Computed values

HfSSe (space group P3m1, no. 156) (uniaxial strain ∥ [11-20]: +2%, transverse dimensions constant) was studied in PBE+D3(BJ), where its min. optical phonon freq. at Γ (imag. as negative) equals 108.7 cm-1.
CsRbMnHgF6 (space group I-4m2, no. 119) was studied in HSEsol, where its maximum local spin moment equals 3.047 μB.